Q: What does r2SCAN ΔSCF on r2SCAN+rVV10 geometries give for a surface Ge atom (bonded to 3 Ge, and to I of the adsorbate; 0.5 Å below the adsorbate-free surface's top heavy atom; one of 2 alike) beside reacted SiH2I2 (split into H2ISi (on Ge) and I (on Ge)) on bare Ge(100) p(2×2) surface with tilted dimers (surface coverage 0.78 nm⁻²) (remark: its lab check passed, but had no case like this; a 3p hole stands in for the 3d one; other products may be lower)?
A: The binding energy E$_{b}$ of the germanium 3d5/2 level with respect to the vacuum level of the surface without adsorbates (calibrated to one measured line) is 34.18 eV, the Ge 3d5/2 binding energy shift relative to the substrate peak is 0.38 eV, the Ge 3d5/2 initial-state shift vs. the substrate line is 0.26 eV and the ΔBE_final(Ge 3d5/2) vs. substrate peak is 0.12 eV.

Q: What does BEEF-vdW on rev-vdW-DF2 geometries give for an ordered monolayer of the phosphonic acid C12H11O3P (R-PO(OH)2 → RPO3H* + ½ H2, R = biphenyl-4-yl) on clean copper (111) surface (surface density 4.55 molecules per nm², 2 in each cell) (remark: this kind of calculation missed its lab check; such changes were mostly too negative)?
A: The WF shift vs. uncoated substrate is -1.90 eV.

Q: What does HSE06 on r2SCAN geometries give for substitutional Cr on the Ga site at a mixed-type threading dislocation with b = a + c in GaN (space group P6$_{3}$mc) (slip vector 1/3⟨11-23⟩, slip plane (1-100), line sense [0001], minimum-energy core found, single defect in a cell 10.4 Å long along the line) (remark: the same calculation in r2SCAN missed its lab check in Si; may not be converged with the cell's size)?
A: The binding energy to the dislocation (positive = attractive) for a mid-gap Fermi level, charge state 0 at the core and +1 in the bulk is 1.03 eV and the segregation energy to the dislocation for charge state 0, sign chosen so that positive means attraction is 1.43 eV.

Q: What does r2SCAN+rVV10 give for the reaction MoHOBr2* + H2 → MoH2OBr* + HBr on Si(100)-(2×1), with one H on each dimer atom, carrying the product of MoO2Br2 → MoOBr2(H)* + O* (with what it took from the surface in brackets) (1.18 nm² cell)?
A: The d_Mo-H (new bond, product state) is 1.70 Å.

Q: What does r2SCAN ΔSCF on r2SCAN+rVV10 geometries give for a C atom (in C3H10AlN; bonded to 3 H and N; one of 3 alike) of reacted AlH3(NMe3) (split into C3H11AlN (on Ni and Si) and H (on Si)) on clean NiSi(010) (Pnma setting, b the shortest axis) (surface coverage 0.89 nm⁻²) (remark: its lab check passed, but had no case like this; the thin slab distorts; the surface is metastable, as it has a lower form; other products may be lower; the hole is probably overscreened in this small cell)?
A: The C 1s binding energy (referenced to the Fermi level, calibrated to one measured line) is 286.99 eV.

Q: What does r2SCAN+rVV10 give for ZrCl$_{4}$ on pristine freestanding graphene (coverage 0.77 × 10¹⁴ cm⁻², molecular state)?
A: The shortest non-bonded adsorbate Zr to surface C distance is 4.07 Å and the largest change in Zr-Cl bond length on adsorption is 0.003 Å.

Q: What does HSE06 on r2SCAN+rVV10 geometries give for Hf$_{0.5}$Zr$_{0.5}$O$_{2}$ in the tetragonal P42/nmc structure with Y replacing 12.5% of the cations, charge-balanced by vacancies on 3.12% of the O sites (zero stress, one Hf$_{14}$Zr$_{14}$Y$_{4}$O$_{62}$ special quasirandom structure (SQS)) (remark: the same calculation in r2SCAN+rVV10 missed its lab check)?
A: The energy above the polar orthorhombic phase (Pca2_1) is -11.6 meV per formula unit.

Q: What does B3LYP-D4/C-PCM give for TS2 of the aqueous Si(CH$_{3}$)(NH$_{2}$)$_{2}$-NHSiH$_{3}$ + F⁻ reaction (Si–N cleavage, cluster model of SiCN) (3 further explicit waters, etchant at 1 mol/L, associative path; at this point: H transfer)?
A: The length of the Si–N bond to the leaving group is 2.013 Å and the magnitude of the imaginary vibrational frequency is 937 1/cm.

Q: What does rev-vdW-DF2 give for NH2 adsorbed on Ru(0001) precovered with 1.9 acac per nm² (1.59 nm² cell, acac: acetylacetonate)?
A: The closest N(ads)–Ru(surf) contact is 2.11 Å and the longest nitrogen-hydrogen bond length in the adsorbate is 1.03 Å.

Q: What does binary-encounter-Bethe (BEB) theory on Hartree-Fock orbitals with an ωB97M-V threshold give for gaseous PhSH (name: benzenethiol) (remark: not checked against measurements)?
A: The total EI cross section (70 eV) is 16.2 Å², the total EI cross section (100 eV) is 15.6 Å², the total EI cross section (200 eV) is 12.2 Å², the total EI cross section (500 eV) is 7.08 Å² and the total EI cross section (1000 eV) is 4.27 Å².

Task: estimate the PBEsol on HSE06 geometries result for a F-on-O substitution neighboring a Si monovacancy in sinoite (Si$_{2}$N$_{2}$O) (charge -2, spin 1/2, about C1 symmetry, nucleus: F with 1 Si at 1.58 Å, part of the defect, 3.0 Å from the atom with the most spin).
Answer: atomic spin population (Voronoi partitioning) 0.001 electrons

Task: estimate the r2SCAN+rVV10 result for isopropanol adsorbed on SiOCH model surface of methylated a-SiO$_{2}$ (2.8 Si-CH$_{3}$/nm², 1.4 OH/nm²) (surface cell area 1.45 nm²) (remark: one patch of a glass that a learned potential made; the slab may have a lower form).
Answer: adsorption-induced change in cell dipole moment, positive with the positive end outward 0.04 e Å, ΔE$_{ZPE}$ of adsorption 0.06 eV and entropy of adsorption in the harmonic approximation at 250 °C and 1 bar -167 J/(mol K)

Task: estimate the PBEsol result for polar orthorhombic (Pca21) ZrO$_{2}$ with Ba on 3.12% of the cation sites and compensating vacancies on 1.56% of the O sites (uniform switching with polar-spacer interchange, (001) film, ε$_{biax}$ = +2%, one quasirandom Zr$_{31}$BaO$_{63}$ cell) (remark: not checked against measurements).
Answer: switching barrier E$_{b}$ 21.0 meV per formula unit, energy difference between the reversed and initial states at fixed dopant positions 17.7 meV per formula unit and switched charge density along c divided by two (P$_{s}$) 41.6 μC/cm²

Q: What does unimolecular rate theory on ωB97M(2)//PBE0-D3(BJ) give for gaseous IrCp(CO)2 (10 Pa in a N$_{2}$ background of 100 Pa) (remark: the same calculation in ωB97M-V missed its lab check on main-group rates; the fastest channel needs a change of spin, so may be far slower; a ground state's spin is unsure)?
A: The log10(k$_{max}$ / s⁻¹) for total one-step unimolecular decomposition at 100 °C, with k$_{max}$ an upper bound is -22.8, the log10(k$_{max}$ / s⁻¹) for total one-step unimolecular decomposition at 200 °C, with k$_{max}$ an upper bound is -14.0, the log10(k$_{max}$ / s⁻¹) for total one-step unimolecular decomposition at 300 °C, with k$_{max}$ an upper bound is -8.3, the log10(k$_{max}$ / s⁻¹) for total one-step unimolecular decomposition at 400 °C, with k$_{max}$ an upper bound is -4.4 and the minimum possible temperature for the overall single-step unimolecular decomposition rate to reach 0.01 s⁻¹ is 480 °C.

Task: estimate the DD-RSH-CAM result for Ta at an interstitial site in 2H-WSe$_{2}$ (remark: a lower state may be missing; spin-orbit coupling matters here, and is left out; a less sure level; may be too deep; less sure for a partly filled d or f shell; a charge may not be stable; this method missed its lab check).
Answer: E(2+/+) - E$_{VBM}$ 1.13 eV, E$_{CBM}$ - E(2+/+) 0.38 eV, E(+/0) - E$_{VBM}$ 1.16 eV and E$_{CBM}$ - E(+/0) 0.35 eV

Q: What does ωB97X-D3(BJ) give for gaseous TiCp (name: (cyclopentadienyl)titanium) (remark: a ground state's spin is unsure)?
A: The ZPE is 2.278 eV.

Task: estimate the r2SCAN+rVV10 result for the short-circuited TaN(111)/wz-Zn$_{0.67}$Mg$_{0.33}$O(0001)/TaN(111) heterostructure with each electrode terminated by its Ta plane (8 cation planes thick, ordered alloy with zigzag chains of the rarer cation, rock-salt TaN strained to fit the film, single domain, at the interface that the polarization points toward) (remark: not checked against measurements; an interface reacted).
Answer: out-of-plane separation Δz between the film's outermost cations and the electrode's terminating plane 2.71 Å, buckling of the first electrode layer 0.17 Å, Q$_{Bader}$/A of the electrode's nearer half 8.91 e/nm², ⟨q$_{Bader}$⟩ of the film's outermost O atoms -1.42 e and furthest extent of the film's oxygen beyond its last cation layer towards the electrode 1.83 Å

Q: What does r2SCAN+rVV10 give for the reaction Si-N + H2 → Si-H + H-N of one molecule with one Si-N bond in hydrogenated amorphous silicon nitride (a-SiN:H, 20 at.% H, Si$_{44}$N$_{62}$H$_{26}$ supercell) (breaking one 1.78 Å bond picked to give a low-energy product, where the target Si has 4 bonds to N and the outgoing N has 3 to Si, the breaking one meeting the others at 124° and 124°) (remark: this method missed its lab check on reaction energies; the glass is a bond-switching model)?
A: The reaction Gibbs energy at 25 °C and 1 bar partial pressure of each gas is -0.10 eV, the reaction Gibbs energy at 400 °C and 1 bar partial pressure of each gas is 0.41 eV and the reaction Gibbs energy at 900 °C and 1 bar partial pressure of each gas is 1.09 eV.

Task: estimate the r²SCAN result for a Zn atom (bonded to 4 O; 2.90 Å from the defect) at an O vacancy (charge +2; the missing O was bonded to 3 In; nearest metals In at 1.9 Å, In at 2.1 Å, In at 2.6 Å, Zn at 2.9 Å and Zn at 3.3 Å) in amorphous In-Zn-O with In:Zn = 1:1 (remark: not checked against measurements; a learned potential made the glass; without the cell's charged background, about 0.2 eV higher per unit of positive charge; with the core hole its sign may differ).
Answer: Zn 1s binding energy shift without final-state effects, relative to the Zn average in the defect-free film 0.25 eV and Zn 1s binding energy shift in the initial-state approximation, relative to the same atom without the defect -0.02 eV

Task: estimate the DD-RSH-CAM result for O on F's site in rutile MgF2 (space group P42/mnm) (remark: this method missed its lab check on levels).
Answer: full width at half maximum of the emission band at 300 K for hole capture at charge -1 0.91 eV

Task: estimate the HSE06 result for an O vacancy decorated with H and F near the interface of amorphous Al$_{2}$O$_{3}$ on amorphous InGaZnO$_{4}$ (d$_{int}$ = 0.7 Å (in a-InGaZnO$_{4}$, from interface #2)) (remark: one site in one model; shallow levels aren't counted).
Answer: thermodynamically stable charge state for all Fermi levels in the gap of amorphous InGaZnO$_{4}$ 2 e

Q: What does PBE0-D3(BJ)//ωB97X-D3(BJ) give for gaseous Sb(SH)2 (name: bis(sulfanyl)antimony) (remark: not checked against measurements)?
A: The vertical IP is 7.42 eV, the adiabatic ionization energy (AIE) is 7.30 eV, the vertical electron affinity (VEA) is 1.16 eV, the electron affinity (adiabatic) is 1.78 eV and the E(neutral) − E(anion) at the anion's equilibrium geometry is 1.94 eV.

Q: What does rev-vdW-DF2 give for the step MoO$_{2}$Cl$_{2}$* + Si* → MoO$_{2}$Cl* + SiCl* on Mo$_{5}$Si$_{3}$(110) with Si termination (remark: this method missed its lab check; a lower minimum lies just before the saddle)?
A: The barrier height from the separately adsorbed reactants is 0.53 eV.

Q: What does r2SCAN-D4//ωB97X-D3(BJ) give for the gas-phase ion-pair process e⁻ + SiH$_{3}$(NH$_{2}$) → SiH$_{3}$⁺ + NH$_{2}$⁻ + e⁻ (remark: not checked against measurements)?
A: The thermochemical threshold at 0 K is 11.86 eV.

Task: estimate the r2SCAN+rVV10 result for the reaction Si-O + H2 → Si-H + H-O of one molecule with one Si-O bond in OSG (SiCOH) with one methyl group per three Si atoms (modeled as Si$_{30}$C$_{10}$O$_{55}$H$_{30}$) (one site picked for a low TS, d(Si–O) = 1.62 Å, CN(attacked Si) = 4 O, CN(leaving O) = 2 Si, θ(Si–O–Si) = 122°, pre-reactive complex) (remark: the glass is a bond-switching model).
Answer: Si···O separation of the attacked centre and the leaving atom 1.62 Å, interatomic distance from the attacked Si center to the attacking H of the reacting molecule 4.21 Å, attacking hydrogen–transferred hydrogen separation 0.74 Å and d(O_leaving–H_transferred) 3.29 Å

Task: estimate the RPBE on rescaled rev-vdW-DF2 geometries result for one Al atom replacing one Si atom 2.5 Å under the Si-terminated (112) face of WSi$_{2}$ in its tetragonal form (remark: the same calculation in rev-vdW-DF2 missed its lab check on pure metals).
Answer: substitution energy of Al for Si relative to bulk Al and bulk Si 0.20 eV and E$_{seg}$ (vs. equivalent site 4.4 Å deep, negative when this site is preferred) 0.01 eV

Q: What does scalar-relativistic Hartree-Fock give for an isolated neutral He–Fe atom pair (lowest state found, referenced to the free atoms) (remark: not checked against measurements)?
A: The interaction energy ΔE$_{int}$ at 0.25 Å is 757.2 eV, the interaction energy ΔE$_{int}$ at 0.3 Å is 494.5 eV, the interaction energy ΔE$_{int}$ at 0.35 Å is 333.8 eV, the interaction energy ΔE$_{int}$ at 0.4 Å is 232.7 eV, the interaction energy ΔE$_{int}$ at 0.45 Å is 167.2 eV and the interaction energy ΔE$_{int}$ at 0.5 Å is 123.7 eV.

Q: What does scalar-relativistic r2SCAN give for an isolated pair of neutral Zr and Sb atoms (lowest electronic state found)?
A: The HOMO eigenvalue at an interatomic distance of 0.35 Å is -4.66 eV, the HOMO eigenvalue at an interatomic distance of 0.4 Å is -3.71 eV, the HOMO eigenvalue at an interatomic distance of 0.45 Å is -3.30 eV, the HOMO eigenvalue at an interatomic distance of 0.5 Å is -4.05 eV, the HOMO eigenvalue at an interatomic distance of 0.6 Å is -4.06 eV and the HOMO eigenvalue at an interatomic distance of 0.7 Å is -4.39 eV.

Task: estimate the ωB97M-V//PBE0-D3(BJ) result for the gas-phase reaction SiI3CH3 → SiI2CH3 + I.
Answer: molar reaction enthalpy at 298 K 288.8 kJ/mol

Q: What does r²SCAN give for Al on Ga's site near the interface of amorphous Al2O3 on amorphous InGa3Zn2O8 (2.1 Å into the amorphous InGa3Zn2O8 from interface 1) (remark: one site in one model; shallow levels aren't counted)?
A: The thermodynamically stable charge state for all Fermi levels in the gap of amorphous InGa$_{3}$Zn$_{2}$O$_{8}$ is 0.00 e.

Task: estimate the PBEsol (partly with r2SCAN force constants) + T-matrix and Boltzmann transport result for a N-on-Sb substitution in AlSb (electrically neutral, 1x10^20 defects/cc) (remark: the same calculation in r2SCAN missed its lab check).
Answer: lattice thermal conductivity κ$_{L}$ at 300 K in the mass-only approximation for defect scattering 26.5 W m⁻¹ K⁻¹ and κ$_{L}$ (300 K, defect IFC perturbation only) 25.4 W m⁻¹ K⁻¹

Task: estimate the ωB97M-V//r2SCAN+rVV10 result for the reaction SiHCl(g) → SiHCl* (addition to dangling bonds; the Si atom bridges the two sites) at two neighbouring atoms of a step's edge (bare Si and bare Si) on otherwise H-terminated 4H-SiC(000-1) with bilayer steps (2.62 nm² supercell) (remark: not checked against measurements; a structure isn't fully relaxed; its electronic state is in doubt; one of the step's bonds has already formed).
Answer: energy of adsorption before reaction, with negative values for bound states -3.67 eV